First-principles data

- bare Rh(111), surface Rh atom (bonded to 9 Rh, and to Cl of the adsorbate; 0.1 Å above the adsorbate-free surface's top heavy atom; one of 2 alike) beside intact adsorbed GaCl3, coverage 1.01 per nm²: PBEsol ΔSCF on r2SCAN+rVV10 geometries (remark: its lab check passed, but had no case like this; at best metastable, as a reacted form is lower) core-level Rh 3d5/2 binding energy (from the Fermi level, calibrated to one measured line) 307.01 eV, core-level Rh 3d5/2 binding-energy shift (relative to the substrate's own line) -0.20 eV